Simulation summary

r²SCAN+D3(BJ) run on vanadium sulfide (VS2) [R3m], uniaxial strain ε = -2.4% along [1-100] finished: density of states N(E) averaged over approximately EF ± 0.2 eV = 0.210 states/eV per atom, ⟨vF⟩ = 1.584 10⁵ m/s, electron spin polarization in an energy window around EF = -67.51 %, max. atomic spin moment ms = 0.936 Bohr magnetons, strain energy Es = 5.331 meV per atom, applied uniaxial stress (σ > 0 for tension) = -4.101 GPa
HSE06 hybrid DFT run on ZnPd2Cu intermetallic [Fm-3m], biaxially strained by -1.6% in the (110) plane finished: calculated band gap Eg = 0.00 eV
DFT (PBEsol) run on Lu2AlGaW2O12 [P-3] (remark: doubtful) finished: direction-averaged hole mass mh (harmonic mean) = 2.232 m_0
SevenNet-l3i5 (machine-learned potential) run on Co2NiGe2 [R3m] finished: V/N = 12.1 Å³ per atom